Calculated properties

1. Zn2SiO4 (I-42m): MACE-MPA-0 (machine-learned potential) elastic tensor component C44 54.95 GPa, VRH Poisson's ratio 0.335, aggregate compressional wave velocity VP 6.026 km s⁻¹, polycrystalline transverse sound velocity 3.000 km s⁻¹, ΘD (elastic) 427.5 K [measured: Zn2SiO4 (willemite, R-3): Debye temperature 815 K (298 K, calorimetric, effective value from heat capacity at room temperature)]
2. GeVY (P4/nmm, tetragonal): MACE-MPA-0 (machine-learned potential) elastic tensor component C44 5.49 GPa, VRH Poisson's ratio 0.384